[HISS] EuZn2Sn2 (100) (space group P4/nmm), d_slab = 6.8 Å: degree of spin polarisation around EF = -14.60 %, maximum spin magnetic moment on a single atom = 7.026 μ_B
[PBEsol] Pd2NiF8 (100) (space group C2/m), d_slab = 8.9 Å (remark: not the ground state; doubtful): degree of spin polarisation around EF = 18.11 %
[LDA] MnAgAl2 (110) (space group P4/mmm), d_slab = 7.9 Å (remark: doubtful): degree of spin polarisation around EF = -34.89 %
[r²SCAN+rVV10] NbMoSeTe3 (space group P3m1), neutral F interstitial, 24-atom cell: degree of spin polarisation around EF = -23.97 %
[MS-B86bl] Ba3Fe2O8 (space group R-3m): degree of spin polarisation around EF = 83.27 %, maximum spin magnetic moment on a single atom = 2.219 μ_B
[LDA] MnCu3Al4 (110) (space group P4/mmm), d_slab = 10.3 Å: degree of spin polarisation around EF = -9.60 %, maximum spin magnetic moment on a single atom = 3.693 μ_B
[PBEsol] GdPt2In (10-10) (space group P6_3/mmc), d_slab = 3.9 Å (remark: doubtful): degree of spin polarisation around EF = -36.93 %
[HSE06] RhNi5Cu6 (space group P2/m) (remark: doubtful: the cells may be in different spin or electronic states, so their differences needn't come from the stated change): degree of spin polarisation around EF = -19.66 %, maximum spin magnetic moment on a single atom = 1.012 μ_B
[r²SCAN] L10 VRh, Co_V, 1 out of 16: degree of spin polarisation around EF = 2.69 %, maximum spin magnetic moment on a single atom = 1.675 μ_B
[r²SCAN+D3(BJ)] TiPt2Se3Te3 (space group P3m1), Sb substituting for Te (site 1 of 3), 1 in 12: degree of spin polarisation around EF = 31.96 %, net spin magnetisation per cell = 1.402 μ_B, maximum spin magnetic moment on a single atom = 0.413 μ_B
[r²SCAN] RhCo4Ga5 (space group P4/mmm) (remark: doubtful): degree of spin polarisation around EF = 31.04 %, VRH shear modulus G = 77.18 GPa, E_Hill = 203.7 GPa, elastic constant C11 = 260.6 GPa, elastic constant C12 = 149.1 GPa, elastic constant C13 = 163.1 GPa
[HSE06] Gd2Pd2In (space group P4/mbm), (100) surface, 3.8 Å film: degree of spin polarisation around EF = 6.54 %, maximum spin magnetic moment on a single atom = 7.123 μ_B
[HSE06] Ti2Nb2In, (010)-oriented film, around 11 Å in thickness, indices relative to the ordered structure's axes, outermost In exchanged for Ga: degree of spin polarisation around EF = 10.32 %, maximum spin magnetic moment on a single atom = 1.351 μ_B
[HSE06] CoCr2Se4 (space group C2/m), (001) surface, 10.9 Å film (remark: doubtful: the cells may differ in a second way, such as a distortion that only some of them made, so their differences needn't come from the stated change): degree of spin polarisation around EF = 99.99 %, maximum spin magnetic moment on a single atom = 3.101 μ_B
[PBEsol] Fe3Al5 (space group P4/mmm), v_Fe (q = 0) (site 1 of 2), cell size N_atoms = 32: degree of spin polarisation around EF = -12.94 %
[r²SCAN] L21 NbCo2Al, Nb_Co (q = 0), cell size N_atoms = 32 (remark: doubtful): degree of spin polarisation around EF = 59.12 %
[PBEsol] Co4Ga3Ge (space group P4/mmm), Ni_Co (8-fold site), 1 out of 16 (remark: doubtful: the average over energy may be far from the value at the Fermi level itself, and can even change the other way): degree of spin polarisation around EF = 13.10 %
[PBEsol] NdPdPb2 (space group Cmcm): degree of spin polarisation around EF = 74.68 %, maximum spin magnetic moment on a single atom = 3.212 μ_B
[HSE06] TiAl2 (space group P6_3/mmc), Mn_Ti, 1 out of 12: degree of spin polarisation around EF = 13.51 %, net spin magnetisation per cell = 2.131 μ_B, maximum spin magnetic moment on a single atom = 4.264 μ_B
[rVV10] W2V2S7Se (space group P3m1), Va_V (q = 0) (next to 6 S), cell size N_atoms = 36 (remark: doubtful): degree of spin polarisation around EF = -6.99 %, net spin magnetisation per cell = 3.101 μ_B
[v2-sregTM] CoAl5 (11-20) (space group P-3m1), d_slab = 8.4 Å: degree of spin polarisation around EF = -16.84 %, maximum spin magnetic moment on a single atom = 1.197 μ_B
[PBEsol] CeZn2Al2 (100) (space group I4/mmm), d_slab = 4.2 Å: degree of spin polarisation around EF = 69.71 %, maximum spin magnetic moment on a single atom = 0.551 μ_B
[PBEsol] Sr2TiRuO6 (space group Fm-3m): degree of spin polarisation around EF = -47.08 %, maximum spin magnetic moment on a single atom = 1.143 μ_B
[HSE03] Mn5ZnGa4 (space group P4/mmm): degree of spin polarisation around EF = -41.82 %, maximum spin magnetic moment on a single atom = 4.058 μ_B
[r²SCAN] CrS2 (space group Pa-3), Cl_S, Cl doping level: 12.5% (remark: doubtful): degree of spin polarisation around EF = 67.17 %
[r²SCAN] Hf5ZrCo4 (110) (space group P4/mmm), d_slab = 8.9 Å (remark: doubtful): degree of spin polarisation around EF = 2.67 %
[HSE06] ScMnRh2 (110) (space group Fm-3m), d_slab = 4.4 Å (remark: doubtful): degree of spin polarisation around EF = -22.99 %
[PBEsol] MnCu2In (110) (space group Fm-3m), d_slab = 6.5 Å: degree of spin polarisation around EF = -36.54 %, maximum spin magnetic moment on a single atom = 3.813 μ_B
[PBEsol] Fr2CuF6 (space group Fm-3m), O_F, 1 out of 24: degree of spin polarisation around EF = 87.19 %, net spin magnetisation per cell = 3 μ_B, maximum spin magnetic moment on a single atom = 0.835 μ_B
[HSE06] fluorite-type PtSn2, Cr_Pt, 1 out of 8 (remark: doubtful): degree of spin polarisation around EF = 0.21 %
[HSE06] SrCoGe2 (11-20) (space group R-3m), d_slab = 4.0 Å (remark: doubtful): degree of spin polarisation around EF = 43.90 %
[r²SCAN] MgRuO4, (001) film, about 10 Å thick (on the ordered crystal's own axes), with Se for the outermost O: degree of spin polarisation around EF = 95.00 %, maximum spin magnetic moment on a single atom = 1.571 μ_B